r²SCANh predicts that VO in Pmmn has a calculated bandgap energy of 2.89 eV.
r²SCAN+rVV10 gives LiBaLuO$_3$ in Cmcm a ΔH$_f$ of -3.13 eV atom⁻¹.
DFT-r2SCAN gives Ba$_3$WO$_5$Cl$_2$ in Imm2 an atomic volume of 20.5 Å³/atom.
DFT-PBEsol predicts that YAlSi2 in P-3m1 has a total magnetic moment per atom of 0.00 μB/atom.
DFT-r2SCAN predicts that KHoTi2O6 in Pmc21 has a ΔH$_f$ of -3.33 eV atom⁻¹.
DFT-PBE gives ZrSBr in Pmmn a mass density of 3.99 g cm⁻³, an energy relative to competing phases of -5 meV per atom, an energy of cohesion of 5.11 eV atom⁻¹ and a total density of states (TDOS) at E$_F$ of 0.39 per eV per atom.
DFT-r2SCAN predicts that KCu$_3$S$_2$ in C2/m has a mass density of 4.50 g cm⁻³ and an energy of cohesion of 3.66 eV atom⁻¹. Experimentally, it has a density of 4.46 g/cm³ (CsAg3S2 type, X-ray density, X-ray diffraction).
PBE with spin-orbit coupling gives IrSbSe in Pmn21 a PBE spin splitting at the valence band maximum of 85 meV, a spin-splitting energy at the bottom of the conduction band at the PBE level of 0.000 meV, a Rashba parameter at the conduction band minimum (PBE) of 0.04 eV Å and a valence-band valley splitting (PBE) of 0.000 meV.